1. gaseous Zr(vinyl)Cl3⁺, doublet, cation of: trichloro(vinyl)zirconium: ωB97X-D3(BJ) center–ligand internuclear distance R(Zr–C) 2.381 Å, center–ligand internuclear distance R(Zr–Cl) 2.276 Å, minimum bond angle θ(C–Zr–Cl) 103 degrees, largest angle subtended at Zr by C and Cl 105 degrees, min ∠Cl-Zr-Cl 114 degrees, widest angle at zirconium between two Zr–Cl bonds 115 degrees